DFT results

With r2SCAN, we obtain for chlorine incorporated in place of oxygen in an amorphous InGaZnO4 network quenched at 270 kelvin per picosecond (O site, original bond lengths Ga–O 1.87 Å, Zn–O 2.03 and 2.05 Å, In–O 2.26 Å) (remark: a learned potential made the glass; not checked against measurements; one site in one model; includes a lasting rearrangement of the glass) a V_O filling energy per ½Cl2 (charge 0 vacant, +1 occupied, εF at the CBM, negative if energy is released) of -2.74 eV and a V_O filling energy per ½Cl2 (charge +2 vacant, +1 occupied, εF at the CBM, negative if energy is released) of -1.71 eV. Calculations on Nb_Si in alpha-quartz SiO2 [P3_221] (μ_tot(q = +1) = 0 μB, μ_tot(q = 0) = 1 μB) with DD-r2SCAN (remark: the carrier changes its orbital on the way; such barriers missed their lab check, and real ones can be far lower) yield a Marcus electron-capture barrier, q = +1 of 1.35 eV.